{"compound": "underdense amorphous InGaZnO4 of density 5.53 g/cm³", "system": "O atom (bonded to 2 In and 1 Zn; 3.04 Å from the defect) at an O vacancy (charge +2; the missing O was bonded to 3 In and 1 Zn; nearest metals In at 2.2 Å, In at 2.4 Å, In at 2.8 Å, In at 3.3 Å and Zn at 3.5 Å)", "method": "DFT (r2SCAN)", "remark": "such values missed their lab check; a learned potential made the glass; includes a lasting rearrangement of the glass", "electric quadrupole coupling constant C_Q of the O-17 nucleus [MHz]": 4.59, "electric field gradient asymmetry parameter": 0.55}